Computed values

Task: estimate the r²SCAN result for Hg4Na6Cs [P-6m2].
Answer: difference in reflectivity between polarization directions at a wavelength of 350 nm 25 points